{"formula": "ScCu2Ga/AlN(0001) Schottky junction", "xc": "r2SCAN", "interfacial energy [J/m2]": 1.26}
{"formula": "La on 4H-SiC(0001)", "xc": "r2SCAN", "interfacial energy [J/m2]": 1.00}
{"formula": "ZrC/GaSb(100) Schottky junction", "xc": "r2SCAN", "interfacial energy [J/m2]": 0.60}
{"formula": "ZrSi on Si(110), with segregated As", "xc": "r2SCAN", "interfacial energy [J/m2]": 1.28}
{"formula": "Rh2Si/Si(100) Schottky junction, with interfacial La", "xc": "r2SCAN", "interfacial energy [J/m2]": -0.03}
{"formula": "YRh on 3C-SiC(001)", "xc": "r2SCAN", "interfacial energy [J/m2]": 1.55}
{"formula": "Sm/CdTe(001) Schottky junction", "xc": "r2SCAN", "interfacial energy [J/m2]": -2.06}
{"formula": "Ta5B6 on H-terminated diamond(001)", "xc": "r2SCAN", "interfacial energy [J/m2]": 3.13}
{"formula": "ScRh on Ge(001)", "xc": "r2SCAN", "interfacial energy [J/m2]": 0.68}
{"formula": "ZrGe/AlGaSb2(001) Schottky junction", "xc": "r2SCAN", "interfacial energy [J/m2]": 0.79}
{"formula": "TaAl3 on AlN(0001)", "xc": "r2SCAN", "interfacial energy [J/m2]": 1.85}
{"formula": "Be on α-Ga2O3(11-20)", "xc": "r2SCAN", "interfacial energy [J/m2]": -4.82}
{"formula": "TiB on CdSe(0001)", "xc": "r2SCAN", "interfacial energy [J/m2]": 0.53}
{"formula": "Ru2B3/GaN(10-10) Schottky junction", "xc": "r2SCAN", "interfacial energy [J/m2]": 2.00}
{"formula": "V3Sn/O-terminated diamond(100) Schottky junction", "xc": "r2SCAN", "interfacial energy [J/m2]": -3.39}
{"formula": "MoSi2/Si(100) Schottky junction, with interfacial Bi", "xc": "r2SCAN", "interfacial energy [J/m2]": 1.85}